Computed values

Formula, System, Method, Effective coordination number of gadolinium, Average bond length l_av of Gd [Å], Effective coordination number of hafnium, Average bond length l_av of Hf [Å], Effective coordination number of zirconium, Average bond length l_av of Zr [Å]
polar o-Hf0.5Zr0.5O2 with 6.25% of the cations replaced by Gd and 1.56% of the O sites left vacant as compensation, "(001) film, equibiaxial strain -3%, one SQS realization, cell contents Hf15Zr15Gd2O63", r2SCAN+rVV10, 6.4, 2.273, 6.7, 2.108, 6.6, 2.118